With RPBE//rev-vdW-DF2, we obtain for the dissociation of adsorbed HCHO into adsorbed HCO and H on Ru(0001) at an EtCp precoverage of 1.9 nm⁻² (lateral cell area: 1.59 nm²) (remark: an adsorbed state may be short-lived) an Ea,rev (from separately adsorbed products) of 0.32 eV. Calculations on the reaction Si3H8* + F* → SiH3SiH2SiH2* + HF* on Si-terminated IrSi(011) (axes b < a < c) precovered with 5.1 F per nm² (lateral cell area: 1.57 nm²) with RPBE//rev-vdW-DF2 (remark: the barrier may be too high, as the path starts above the reactants' lowest state; the layer rearranges into a higher form than its reference, and a lower one may exist; only an estimate, as no saddle converged; further bonds break past the saddle) yield an Ea,rev (from separately adsorbed products) of 2.52 eV.